monoclinic Fr2Zn2Te3 (010) surface in C2/m, film 11.2 angstroms in thickness; DFT-HSE06 (remark: doubtful: the cell's symmetry or starting geometry may have kept it from a lower structure); ionization energy 4.4 eV
Fr2Se in Fm-3m, (110) surface, 14.9 Å film; DFT-r2SCAN; ionization energy 3.1 eV
Zn2Ge3O8, slab cut parallel to the (100) plane, slab thickness of about 10 Å, indexed in the ordered cell, Zn atoms nearest the surface replaced with Cd; DFT-r2SCAN; ionization energy 4.8 eV
triclinic CuV2F12 in P-1, 2D slab, layer number N = 1; HSE06+D3(BJ); ionization energy 10.2 eV
monoclinic MgLa2ZrO6 (010) surface in P21/c, film 5.8 angstroms in thickness; DFT-PBEsol; ionization energy 5.2 eV
orthorhombic Ca2SnO4 (100) surface in Pbam, film 5.7 angstroms in thickness; r²SCAN+rVV10; ionization energy 5.5 eV
rhombohedral In4GaAs3Sb2 (11-20) surface in R3m, film 6.6 angstroms in thickness; DFT-r2SCAN; ionization energy 5.0 eV
orthorhombic MgCd2Hg2S5 (100) surface in Imm2, film 8.2 angstroms in thickness; PBEsol+D3; ionization energy 5.9 eV
monoclinic Cr2Ag2SbS6 (010) surface in C2/m, film 5.4 angstroms in thickness; TM; ionization energy 5.2 eV
orthorhombic LiCaSb (001) surface in Pnma, film 4.1 angstroms in thickness; HSE12; ionization energy 3.7 eV
cubic NbSeI (110) surface in F-43m, film 9.4 angstroms in thickness; r²SCAN+SOC; ionization energy 4.9 eV
Sr2OTe in Cmcm, (110) surface, 12.2 Å film; DFT (LDA); ionization energy 4.6 eV
monoclinic Rb2TiBr4I2 (010) surface in C2/m, film 11.2 angstroms in thickness; AM05; ionization energy 5.7 eV
monoclinic Rb2Cd2OSe2 (010) surface in C2/m, film 4.3 angstroms in thickness; DFT-r2SCAN; ionization energy 3.1 eV
monoclinic Pb2Sn2SeTe3 (010) surface in C2/m, film 11.1 angstroms in thickness; DFT-r2SCAN; ionization energy 4.4 eV
ZrBrCl, sheet; optB86b-vdW (remark: doubtful); ionization energy 4.2 eV
tetragonal GeSc2Te4 (100) surface in I-4m2, film 5.8 angstroms in thickness; DFT-PBEsol; ionization energy 4.9 eV
monoclinic Hf4ZrSe10 in C2/m, 2D slab, 2-layer; DFT (LDA); ionization energy 5.7 eV
trigonal KCdBiCl6 (11-20) surface in P312, film 3.5 angstroms in thickness; HSE12s; ionization energy 7.9 eV
monoclinic ZrICl in C2/m, 2D slab, 2-layer; HSE06+D3; ionization energy 4.5 eV
HfSn2Se6, 2D slab; GAM; ionization energy 6.1 eV
orthorhombic Li2ZrO3 (010) surface in Cmmm, film 14.2 angstroms in thickness; DFT-r2SCAN (remark: doubtful: the cell isn't fully relaxed); ionization energy 6.2 eV
tetragonal KIn2ClBr2 (110) surface in I4/mmm, film 12.9 angstroms in thickness; DFT-HSE06; ionization energy 5.1 eV
tetragonal BeAg2SnS4 (100) surface in I-4, film 14.1 angstroms in thickness; DFT-PBEsol; ionization energy 5.3 eV